Computed values

r²SCAN run on hexagonal NbCrSi (No. 189) finished: bulk modulus = 174 GPa
r²SCAN run on Rb2Ca9Se9 (P4/nmm) finished: theoretical density = 3.31 g cm⁻³, energy relative to competing phases = 28 meV atom⁻¹, E_coh = 4.21 eV/atom, DOS at the Fermi level = 0.13 per eV per atom
PBE run on monoclinic germanium disulphide (No. 12) finished: magnetization M = 0.00 μ_B/atom
r²SCAN run on rhombohedral MnCo7 (No. 166) finished: formation enthalpy = 0.04 eV/atom
r²SCAN+D4 run on monoclinic Bi4Al3I13 (No. 8) finished: theoretical density = 4.92 g cm⁻³
r²SCAN run on monoclinic RbYBeF6 (No. 11) finished: cell volume per atom = 13.7 Å3/atom
r²SCAN run on rhombohedral ScZrAsTe (No. 160) finished: formation enthalpy = -1.37 eV/atom
r²SCAN+U+rVV10 run on trigonal Mg4NiO4(OH)2 (No. 164) finished: formation enthalpy = -2.32 eV/atom
r²SCAN+U run on tetragonal AgCr2OF5 (No. 127) finished: magnetization M = 0.00 μ_B/atom
PBE run on tetragonal NdMo2Si2C (No. 123), ISPIN = 1 finished: formation enthalpy = -0.45 eV/atom
r²SCAN+rVV10 run on PoTeSe (R3m) finished: theoretical density = 6.99 g cm⁻³, energy relative to competing phases = -31 meV atom⁻¹, E_coh = 2.62 eV/atom
r²SCAN run on orthorhombic Be2VN3 (No. 36) finished: formation enthalpy = -1.09 eV/atom
r²SCAN run on tetragonal CaEuOTe (No. 129) finished: theoretical density = 5.78 g cm⁻³, energy relative to competing phases = 65 meV atom⁻¹, E_coh = 4.87 eV/atom, DOS at the Fermi level = 0.13 per eV per atom
PBE run on trigonal Na9(N3)I8 (No. 162) finished: formation enthalpy = -1.02 eV/atom
r²SCAN run on NaSr2IO6 (P21/c) finished: energy required to liberate one O2 molecule = 2.65 eV per molecule, relative mass loss Δm/m0 for the first O2 release step = 15.2 %
r²SCAN run on orthorhombic SrYCo2O6 (No. 44) finished: magnetization M = 0.00 μ_B/atom
r²SCAN run on monoclinic beryllium polyphosphate (No. 12) finished: r2SCAN electronic dielectric constant = 2.03
r²SCAN+rVV10 run on rhombohedral YCuOSe (No. 166) finished: theoretical density = 6.23 g cm⁻³, E_coh = 5.69 eV/atom
r²SCAN+U run on orthorhombic Sr3CoPdO5 (No. 20) finished: cell volume per atom = 15.6 Å3/atom
HSE06 run on orthorhombic Rb2NiAs2 (No. 63) finished: calculated direct band gap = 1.59 eV
PBE run on orthorhombic samarium monoaluminate (No. 62), ISPIN = 1 finished: modulus of elasticity in shear = 110 GPa, Young modulus = 273 GPa [measured: SmAlO3 (perovskite, Pnma): shear modulus 123 GPa (isotropic aggregate)]
r²SCAN run on cubic titanium monohydride (No. 216) finished: magnetization M = 0.00 μ_B/atom
r²SCAN+rVV10 run on rhombohedral Ca3S2Br2 (No. 166) finished: theoretical density = 3.08 g cm⁻³, energy relative to competing phases = 8 meV atom⁻¹, E_coh = 4.65 eV/atom
r²SCAN+D4 run on trigonal niobium(IV) selenide (No. 164) finished: formation enthalpy = -1.01 eV/atom